Simulation summary

crystal	symmetry	theory	result
Al11 Mn1 Y1	C2/m, #12	DFT (r2SCAN)	electrons per atom (filled shells, Y 4d) 2.2; band centre from the Fermi level (filled shells, Y 4d) -2.57 eV; electrons per atom (filled shells, Mn 3d) 6.0; band centre from the Fermi level (filled shells, Mn 3d) -2.29 eV; electrons per atom (filled shells, Al 3p) 2.1; band centre from the Fermi level (filled shells, Al 3p) -4.28 eV
C7H12Cl6N6O6	C2, #5	r2SCAN+rVV10	electrons per atom (filled shells, N 2p) 4.0; band centre from the valence band top (filled shells, N 2p) -5.15 eV; electrons per atom (filled shells, Cl 3p) 5.0; band centre from the valence band top (filled shells, Cl 3p) -2.56 eV
LaRuZn11	C2/m	DFT (r2SCAN)	electrons per atom (filled shells, Zn 3d) 10; band centre from the Fermi level (filled shells, Zn 3d) -7.57 eV
Hf2 Ni9 Sc1	R-3m, #166	DFT (r2SCAN)	electrons per atom (filled shells, Sc 3d) 1.8; band centre from the Fermi level (filled shells, Sc 3d) -2.33 eV; electrons per atom (filled shells, Hf 5d) 3.2; band centre from the Fermi level (filled shells, Hf 5d) -2.96 eV; electrons per atom (filled shells, Ni 3d) 8.8; band centre from the Fermi level (filled shells, Ni 3d) -2.13 eV
Ag3 Br2 F6 P1	C2/m, #12	DFT (r2SCAN)	electrons per atom (filled shells, Ag 4d) 9.9; band centre from the valence band top (filled shells, Ag 4d) -2.16 eV; electrons per atom (filled shells, P 3p) 0.8; band centre from the valence band top (filled shells, P 3p) -8.42 eV; electrons per atom (filled shells, Br 4p) 5.5; band centre from the valence band top (filled shells, Br 4p) -2.78 eV
Tl9InTe6	I4/m	r2SCAN+rVV10	electrons per atom (filled shells, Tl 6s) 1.8; band centre from the Fermi level (filled shells, Tl 6s) -5.27 eV; electrons per atom (filled shells, Tl 6p) 1.2; electrons per atom (filled shells, In 5s) 1.2; band centre from the Fermi level (filled shells, In 5s) -5.45 eV; electrons per atom (filled shells, In 5p) 1.6
Y2Rh2Cu	Immm	DFT (r2SCAN)	electrons per atom (filled shells, Y 4d) 1.9; band centre from the Fermi level (filled shells, Y 4d) -2.50 eV; electrons per atom (filled shells, Rh 4d) 8.5; band centre from the Fermi level (filled shells, Rh 4d) -2.40 eV; electrons per atom (filled shells, Cu 3d) 9.7; band centre from the Fermi level (filled shells, Cu 3d) -2.80 eV
Al19 Au1 La5	I4mm, #107	DFT (r2SCAN)	electrons per atom (filled shells, Al 3p) 2.1; band centre from the Fermi level (filled shells, Al 3p) -3.44 eV
SrLa5F17	P1	DFT (r2SCAN)	electrons per atom (filled shells, La 5d) 0.9; band centre from the valence band top (filled shells, La 5d) -2.10 eV; electrons per atom (filled shells, La 4f) 0.2; band centre from the valence band top (filled shells, La 4f) -1.31 eV; electrons per atom (filled shells, F 2p) 5.5; band centre from the valence band top (filled shells, F 2p) -1.25 eV
strontium tetrafluoroborate	C2/m, #12	DFT (r2SCAN)	electrons per atom (filled shells, B 2p) 0.8; band centre from the valence band top (filled shells, B 2p) -4.16 eV; electrons per atom (filled shells, F 2p) 5.6; band centre from the valence band top (filled shells, F 2p) -1.91 eV
Ba2CrSnO6	I4/mmm	r2SCAN+U	electrons per atom (filled shells, Ba 5p) 5.9; band centre from the valence band top (filled shells, Ba 5p) -10.31 eV; electrons per atom (filled shells, Cr 3d) 4.0; band centre from the valence band top (filled shells, Cr 3d) -2.98 eV; electrons per atom (filled shells, Sn 5s) 0.6; band centre from the valence band top (filled shells, Sn 5s) -7.04 eV
Ba2YbNbO6	Fm-3m	DFT (r2SCAN)	electrons per atom (filled shells, Ba 5p) 5.9; band centre from the valence band top (filled shells, Ba 5p) -11.28 eV; electrons per atom (filled shells, Yb 5d) 1.4; band centre from the valence band top (filled shells, Yb 5d) -3.09 eV; electrons per atom (filled shells, Yb 4f) 13; band centre from the valence band top (filled shells, Yb 4f) -1.32 eV
C7H8N6O2S	P-1, #2	r2SCAN+rVV10	electrons per atom (filled shells, C 2p) 2.5; band centre from the valence band top (filled shells, C 2p) -5.68 eV; electrons per atom (filled shells, H 1s) 0.6; band centre from the valence band top (filled shells, H 1s) -6.18 eV; electrons per atom (filled shells, O 2p) 4.4; band centre from the valence band top (filled shells, O 2p) -3.87 eV
Sr2UNpN6	C2/m	DFT (r2SCAN)	electrons per atom (filled shells, U 6d) 2.2; band centre from the Fermi level (filled shells, U 6d) -3.08 eV; electrons per atom (filled shells, U 5f) 2.8; band centre from the Fermi level (filled shells, U 5f) -1.50 eV; electrons per atom (filled shells, Np 6d) 2.2; band centre from the Fermi level (filled shells, Np 6d) -3.28 eV
Bi1 La1 Pd1	P63mc, #186	r2SCAN+rVV10	electrons per atom (filled shells, Bi 6s) 1.6; band centre from the Fermi level (filled shells, Bi 6s) -11.30 eV; electrons per atom (filled shells, Bi 6p) 3.5; band centre from the Fermi level (filled shells, Bi 6p) -2.86 eV
Ba1 Bi6 O20 P4	P-1, #2	DFT (r2SCAN)	electrons per atom (filled shells, Ba 5p) 5.9; band centre from the valence band top (filled shells, Ba 5p) -9.96 eV; electrons per atom (filled shells, Bi 6s) 1.8; band centre from the valence band top (filled shells, Bi 6s) -7.81 eV; electrons per atom (filled shells, Bi 6p) 1.3; band centre from the valence band top (filled shells, Bi 6p) -3.59 eV
In1 Pd4 Pt1	Cmmm, #65	DFT (r2SCAN)	electrons per atom (filled shells, In 5p) 2.0; band centre from the Fermi level (filled shells, In 5p) -4.02 eV
Ag1 Ir4 La6	Cmcm, #63	DFT (r2SCAN)	electrons per atom (filled shells, Ag 4d) 9.8; band centre from the Fermi level (filled shells, Ag 4d) -5.08 eV
Ga3 Ru1 Sr1	C2/m, #12	DFT (r2SCAN)	electrons per atom (filled shells, Ru 4d) 7.5; band centre from the Fermi level (filled shells, Ru 4d) -2.56 eV; electrons per atom (filled shells, Ga 4s) 1.2; band centre from the Fermi level (filled shells, Ga 4s) -6.63 eV; electrons per atom (filled shells, Ga 4p) 2.2; band centre from the Fermi level (filled shells, Ga 4p) -3.06 eV
La1 Pa1 Rb2 Se4	P2/m, #10	r2SCAN+rVV10	electrons per atom (filled shells, Rb 4p) 6.0; band centre from the Fermi level (filled shells, Rb 4p) -12.65 eV; electrons per atom (filled shells, La 5d) 1.8; electrons per atom (filled shells, La 4f) 0.2; band centre from the Fermi level (filled shells, La 4f) -3.12 eV; electrons per atom (filled shells, Pa 6d) 2.3
Bi1 In1 S2	R-3m, #166	r2SCAN+rVV10	electrons per atom (filled shells, In 5p) 1.6; electrons per atom (filled shells, S 3p) 4.7; band centre from the Fermi level (filled shells, S 3p) -3.29 eV
Ag1 Cl6 V1	R-3, #148	DFT (r2SCAN)	electrons per atom (filled shells, Ag 4d) 9.8; band centre from the valence band top (filled shells, Ag 4d) -2.23 eV; electrons per atom (filled shells, V 3d) 3.4; band centre from the valence band top (filled shells, V 3d) -3.40 eV; electrons per atom (filled shells, Cl 3p) 5.3; band centre from the valence band top (filled shells, Cl 3p) -2.46 eV
Li8CeO6	R-3	DFT (r2SCAN)	electrons per atom (filled shells, Ce 5d) 1.6; band centre from the valence band top (filled shells, Ce 5d) -2.21 eV; electrons per atom (filled shells, Ce 4f) 0.9; band centre from the valence band top (filled shells, Ce 4f) -0.75 eV; electrons per atom (filled shells, O 2p) 5.2; band centre from the valence band top (filled shells, O 2p) -1.24 eV
Cl5 In1 U1	C2/c, #15	r2SCAN+U	electrons per atom (filled shells, Cl 3p) 5.3; band centre from the valence band top (filled shells, Cl 3p) -2.43 eV
F6 Ni1 Tl2 Zn1	P4/mmm, #123	r2SCAN+U	electrons per atom (filled shells, Tl 6s) 1.9; band centre from the valence band top (filled shells, Tl 6s) -1.87 eV; electrons per atom (filled shells, Tl 6p) 0.5; band centre from the valence band top (filled shells, Tl 6p) -3.67 eV; electrons per atom (filled shells, Zn 3d) 10; band centre from the valence band top (filled shells, Zn 3d) -4.22 eV
Al7 Ge1 Y12	I4/mcm, #140	DFT (r2SCAN)	electrons per atom (filled shells, Y 4d) 2.0; band centre from the Fermi level (filled shells, Y 4d) -1.47 eV; electrons per atom (filled shells, Al 3p) 2.5; band centre from the Fermi level (filled shells, Al 3p) -1.44 eV; electrons per atom (filled shells, Ge 4s) 1.4; band centre from the Fermi level (filled shells, Ge 4s) -8.48 eV
Ag5 Au1 Ga2	Immm, #71	DFT (r2SCAN)	electrons per atom (filled shells, Ga 4p) 2.5; band centre from the Fermi level (filled shells, Ga 4p) -3.78 eV
Au1 Ga2 Mg2	C2/m, #12	DFT (r2SCAN)	electrons per atom (filled shells, Au 5d) 9.6; band centre from the Fermi level (filled shells, Au 5d) -5.57 eV; electrons per atom (filled shells, Ga 4s) 1.4; band centre from the Fermi level (filled shells, Ga 4s) -6.45 eV; electrons per atom (filled shells, Ga 4p) 2.9; band centre from the Fermi level (filled shells, Ga 4p) -3.08 eV
Cs2UI2Br4	I4/mmm	r2SCAN+U	electrons per atom (filled shells, Cs 5p) 6.0; band centre from the valence band top (filled shells, Cs 5p) -7.41 eV; electrons per atom (filled shells, U 6d) 2.3; electrons per atom (filled shells, U 5f) 2.8; band centre from the valence band top (filled shells, U 5f) -0.66 eV; electrons per atom (filled shells, I 5p) 5.4
Cd2 Cs1 Ge2 Rb3	Pm, #6	DFT (r2SCAN)	electrons per atom (filled shells, Ge 4s) 1.8; band centre from the valence band top (filled shells, Ge 4s) -7.29 eV; electrons per atom (filled shells, Ge 4p) 3.9; band centre from the valence band top (filled shells, Ge 4p) -1.05 eV
Cu2 Ni1 O7 Sr2 Y1	Ima2, #46	r2SCAN+U	electrons per atom (filled shells, Y 4d) 1.2; band centre from the valence band top (filled shells, Y 4d) -3.39 eV; electrons per atom (filled shells, Cu 3d) 9.2; band centre from the valence band top (filled shells, Cu 3d) -3.79 eV; electrons per atom (filled shells, Ni 3d) 7.9; band centre from the valence band top (filled shells, Ni 3d) -4.18 eV
Ag1 Gd1 Tl1	P-6m2, #187	DFT (r2SCAN)	electrons per atom (filled shells, Tl 6s) 1.4; band centre from the Fermi level (filled shells, Tl 6s) -6.99 eV; electrons per atom (filled shells, Tl 6p) 2.5; band centre from the Fermi level (filled shells, Tl 6p) -2.03 eV